Simulation summary

Ba–Re pair (neutral atoms, isolated), most stable electronic state found, E = 0 for the dissociated atoms by scalar-relativistic r2SCAN (remark: not checked against measurements; lacks spin-orbit coupling, which matters here) => interaction energy (2 Å apart) 1.229 eV, interaction energy (2.2 Å apart) -0.907 eV, interaction energy (2.4 Å apart) -1.589 eV
Cu (Fm-3m), cleavage along a (111) plane doped with Si at Cu sites, Si areal density 4.52 nm⁻², i.e. 1 per 4 in-plane primitive cells, uncharged cell, interlayer spacing 2.06 Å at the cut by r2SCAN+rVV10 on r2SCAN geometries (remark: not checked against measurements) => relaxed work of separation (both faces together) 3.37 J/m²
aqueous cleavage of the Si-O bond of Si(OH)-O at a bridgehead of the cage Si(OSiH2O)3SiH (a cluster model of SiO2) by HF, 3 additional explicit H₂O, etchant at 1 mol L⁻¹, associative reaction path by r2SCAN-D4/SMD//B3LYP-D4 (remark: this method missed its lab check) => Gibbs energy of the reactant complex relative to the separated reactants (25 °C) 23.4 kJ/mol, Gibbs energy of the first transition state relative to the separated reactants (Si-F forms and H transfer, 25 °C) 54.3 kJ/mol, Gibbs energy of the intermediate relative to the separated reactants (adduct, 25 °C) 42.4 kJ/mol, Gibbs energy of the product complex relative to the separated reactants (25 °C) -4.2 kJ/mol
the reaction WO(OH)* → WO* + OH* on Si-terminated tetragonal WSi2(112) by optB88-vdW//rev-vdW-DF2 (remark: the same calculation in rev-vdW-DF2 missed its lab check) => activation barrier from the adsorbed reactant 0.44 eV